{"compound": "Ti3Au", "space_group": "P4/mmm", "system": "+2% isotropic strain within the (001) plane", "method": "BEEF-vdW", "remark": "without LO-TO splitting", "highest optical phonon frequency at Γ [1/cm]": 291}
{"compound": "Sc6O", "space_group": "P-31m", "system": "external pressure of 1.5 GPa", "method": "DFT-HSE06", "remark": "without LO-TO splitting", "highest optical phonon frequency at Γ [1/cm]": 354}
{"compound": "Na3IF2", "space_group": "P-3m1", "method": "SOGGA11", "remark": "without LO-TO splitting", "highest optical phonon frequency at Γ [1/cm]": 277}
{"compound": "Sc2C3N6", "space_group": "C2/m", "method": "DFT-PBEsol", "remark": "without LO-TO splitting", "highest optical phonon frequency at Γ [1/cm]": 2081}